Simulation summary

MACE-MPA-0 (machine-learned potential) run on NpTe in Fm-3m, (110) surface, 6.5 Å film finished: surface formation energy = 0.81 J/m2
DFT (r2SCAN) run on Ti2CoZn in P4/mmm, (110) surface, 4.2 Å film finished: surface formation energy = 1.86 J/m2
r2SCAN+D3(BJ) run on cubic K₂GeF₆ (potassium germanium fluoride) in Fm3̄m, (110) slab, 8.7 Å thick finished: surface formation energy = 0.29 J/m2
MEAM (force field) run on (112̄0) rhombohedral intermetallic FeCo₃ surface in R3̄m, 4.9 Å thick finished: surface formation energy = 2.17 J/m2